We ran RPBE//rev-vdW-DF2 on the reaction Ir(C2H4)2(Cp)* → Ir(cyclo[CCHCHCHCH])(C2H4)2* + H* on Ir(211) precovered with 7.7 CO per nm² (1.82 nm² surface supercell) (remark: the barrier may be far too high, as the top wasn't joined to the reactant; no saddle, as the path falls straight to the products; the reactant is unbound in this method, so this means little) and found that its maximum energy along the proposed reaction path, relative to the adsorbed reactant is 1.73 eV.
When AlI₃(ads) → AlI₂(ads) + I(ads) over I-precovered (4.9 per nm²) Al/Rh-terminated RhAl(110) (1.01 nm² surface supercell) is calculated with r2SCAN+rVV10//rev-vdW-DF2 (remark: the same calculation in rev-vdW-DF2 missed its lab check on clean surfaces' barriers; an adsorbed state may be short-lived; the barrier may be too high, as the path starts above the reactants' lowest state; no saddle, and the path may rise further), the maximum energy along the proposed reaction path, relative to the adsorbed reactant is 0.29 eV.
When MoO₂Br(ads) → MoOBr(ads) + O(ads) on Si-terminated Mo₅Si₃(110) is calculated with r2SCAN+rVV10//rev-vdW-DF2 (remark: the same calculation in rev-vdW-DF2 missed its lab check; the barrier may be far too high, as the top wasn't joined to the reactant; no saddle, as the path falls straight to the products), the maximum energy along the proposed reaction path, relative to the adsorbed reactant is 0.52 eV.